First-principles data

GGA-PBEsol predicts that W2NiCuAl4 (space group P4/mmm) has a lattice constant a of 3.806 Å, a lattice constant c of 7.645 Å, a density of 8.963 g/cm³, a mean distance to the nearest neighbour of 2.681 Å, a shortest distance from Ni to its first shell of neighbours of 2.677 Å and a longest distance from Ni to its first shell of neighbours of 2.692 Å.
r²SCAN predicts that Pt4Si3Ge (space group Pm) (-1.5% biaxial strain in the (001) plane) has a lattice constant a of 5.584 Å, a lattice constant b of 3.569 Å, a lattice constant c of 6.101 Å, a density of 12.80 g/cm³, a mean distance to the nearest neighbour of 2.423 Å and a shortest distance from Pt to its first shell of neighbours of 2.396 Å.
GGA-PBE gives TiV2NbO8 (space group #47) (+1.6% uniaxial strain along [100]) a lattice constant a of 3.004 Å, a lattice constant b of 6.543 Å, a lattice constant c of 6.600 Å, a density of 4.745 g/cm³, a mean distance to the nearest neighbour of 1.982 Å and a shortest distance from O to its first shell of neighbours of 1.975 Å.
r²SCAN predicts that Ta2NbW3 (space group #65) has a lattice constant a of 3.225 Å, a lattice constant b of 4.598 Å, a lattice constant c of 13.61 Å, a density of 16.56 g/cm³, a mean distance to the nearest neighbour of 2.780 Å and a shortest distance from Ta to its first shell of neighbours of 2.778 Å.
GGA-PBEsol predicts that Ca2NH (space group P-3m1) (-3% uniaxial strain along [0001]) has a lattice constant a of 3.468 Å, a lattice constant c of 5.894 Å, a density of 2.575 g/cm³, a mean distance to the nearest neighbour of 2.428 Å, a shortest distance from Ca to its first shell of neighbours of 2.365 Å and a longest distance from Ca to its first shell of neighbours of 2.619 Å.
GGA-PBE predicts that BaSrIrO4 (space group #107) has a lattice constant a of 4.003 Å, a lattice constant c of 13.16 Å, a density of 7.577 g/cm³ and a mean distance to the nearest neighbour of 2.193 Å.
GGA-PBEsol gives Mo2Co (space group #225) a lattice constant a of 5.668 Å, a density of 9.151 g/cm³ and a mean distance to the nearest neighbour of 2.454 Å.
GGA-PBEsol predicts that LaYTi2O6 (space group P4/mmm) has a lattice constant a of 3.875 Å, a lattice constant c of 7.740 Å, a density of 5.993 g/cm³ and a mean distance to the nearest neighbour of 2.088 Å.
GGA-PBE gives MgZnSe2 (space group #166) a lattice constant a of 3.850 Å, a lattice constant c of 18.84 Å, a density of 5.100 g/cm³, a mean distance to the nearest neighbour of 2.707 Å, a shortest distance from Mg to its first shell of neighbours of 2.751 Å and a longest distance from Mg to its first shell of neighbours of 2.751 Å.
GGA-PBE predicts that ZrSi2O6 (space group #21) (at 4 GPa) has a lattice constant a of 5.169 Å, a lattice constant b of 9.782 Å, a lattice constant c of 5.997 Å, a density of 2.666 g/cm³, a mean distance to the nearest neighbour of 1.660 Å and a mean distance from the Zr site to its 4 nearest neighbours of 1.935 Å.
GGA-PBE predicts that NiPb3P4 (space group I-42m) (at 4 GPa) has a lattice constant a of 5.791 Å, a lattice constant c of 11.67 Å, a density of 6.827 g/cm³ and a mean distance to the nearest neighbour of 2.341 Å.
GGA-PBE gives Ni9Ga3C (space group #123) a lattice constant a of 3.723 Å, a lattice constant c of 10.61 Å, a density of 8.468 g/cm³, a mean distance to the nearest neighbour of 2.248 Å, a shortest distance from Ni to its first shell of neighbours of 1.860 Å and a longest distance from Ni to its first shell of neighbours of 2.632 Å.
PBE+D3(BJ) gives Mg2CaHgO4 (space group #160) (at 15 GPa) a lattice constant a of 3.087 Å, a lattice constant c of 31.06 Å, a density of 6.864 g/cm³, a mean distance to the nearest neighbour of 2.161 Å, a shortest distance from O to its first shell of neighbours of 2.065 Å and a longest distance from O to its first shell of neighbours of 2.368 Å.
LDA predicts that fcc nickel (spins ferromagnetic) has a lattice constant a of 3.423 Å, a density of 9.716 g/cm³ and a mean distance to the nearest neighbour of 2.421 Å. Experiment gives Ni (ccp, Fm-3m) a density of 8.908 g/cm³ (293 K). Experiment gives Ni (fcc, Fm-3m) a = 3.52 Å (298 K).
GGA-PBEsol predicts that Co3Pd (space group #44) (no spin) has a lattice constant a of 2.538 Å, a lattice constant b of 8.135 Å, a lattice constant c of 4.327 Å, a density of 10.53 g/cm³ and a mean distance to the nearest neighbour of 2.452 Å.
GGA-PBEsol predicts that Si2As2O (space group #36) (-1.5% biaxial strain in the (100) plane) has a lattice constant a of 10.44 Å, a lattice constant b of 6.217 Å, a lattice constant c of 5.927 Å, a density of 3.834 g/cm³, a mean distance to the nearest neighbour of 1.945 Å and a shortest distance from O to its first shell of neighbours of 1.674 Å.
GGA-PBEsol predicts that zinc germanium nitride (ZnGeN2) (space group #14) has a lattice constant a of 5.478 Å, a lattice constant b of 6.374 Å, a lattice constant c of 5.471 Å, a density of 5.774 g/cm³, a mean distance to the nearest neighbour of 1.890 Å and a β of the conventional cell of 91.16 °.
GGA-PBE gives Si2GeSn (space group P3m1) (-1.5% biaxial strain in the (0001) plane) a lattice constant a of 4.051 Å, a lattice constant c of 6.832 Å, a density of 4.232 g/cm³, a mean distance to the nearest neighbour of 2.468 Å, a shortest distance from Ge to its first shell of neighbours of 2.433 Å and a longest distance from Ge to its first shell of neighbours of 2.465 Å.
GGA-PBEsol predicts that CoPd3Si4 (space group #6) has a lattice constant a of 5.468 Å, a lattice constant b of 3.341 Å, a lattice constant c of 6.002 Å, a density of 7.430 g/cm³, a mean distance to the nearest neighbour of 2.352 Å and a β of the conventional cell of 90.34 °.
r²SCAN predicts that tetragonal Nb5Ge3 (+2% biaxial strain in the (001) plane) has a lattice constant a of 6.816 Å, a lattice constant c of 11.84 Å, a density of 8.239 g/cm³, a mean distance to the nearest neighbour of 2.655 Å, a shortest distance from Nb to its first shell of neighbours of 2.649 Å and a longest distance from Nb to its first shell of neighbours of 3.226 Å. Measurements on unstrained Nb5Ge3 (W5Si3 type, I4/mcm) find a = 10.14, c = 5.15 Å (phase composition given as NbGe0.54) and a density of 8.55 g/cm³ (X-ray density).
GGA-PBE predicts that CsAuAgCl3 (space group #40) (+3.6% biaxial strain in the (001) plane) has a lattice constant a of 6.448 Å, a lattice constant b of 14.87 Å, a lattice constant c of 9.326 Å, a density of 4.041 g/cm³, a mean distance to the nearest neighbour of 2.676 Å and a shortest distance from Au to its first shell of neighbours of 2.328 Å.
r²SCAN predicts that Ba2ScTaO6 (space group Pmm2) (-1.5% uniaxial strain along [100]) has a lattice constant a of 4.042 Å, a lattice constant b of 8.350 Å, a lattice constant c of 4.151 Å, a density of 7.070 g/cm³, a mean distance to the nearest neighbour of 2.148 Å and a shortest distance from Ba to its first shell of neighbours of 2.782 Å.
GGA-PBE predicts that cubic zinc telluride has a lattice constant a of 6.180 Å, a density of 5.431 g/cm³, a mean distance to the nearest neighbour of 2.676 Å, a shortest distance from Zn to its first shell of neighbours of 2.676 Å and a longest distance from Zn to its first shell of neighbours of 2.676 Å. When it is measured, a = 6.1 Å (bulk) and the density is 5.72 g/cm³ (cubic, 298 K).
rev-vdW-DF2 predicts that Sc2Ge2Te5 (space group #164) has a lattice constant a of 4.168 Å, a lattice constant c of 17.08 Å, a density of 5.643 g/cm³ and a mean distance to the nearest neighbour of 2.911 Å.